Computed values

Crystal & Symmetry & System & Theory & Result \\
\hline
MgZn3S2Se2 & P3m1 & +2% uniaxial strain along [1-100] & PBE0@PBE & calculated band gap 3.32 eV \\
YIn$_3$Ga$_2$N$_6$ & P3m1 & on the lattice of YSc3Ga2N6 & PBEsol & average nearest-neighbor distance 2.215 angstrom; average nearest-neighbor distance at the 6-coordinate In site 2.264 angstrom \\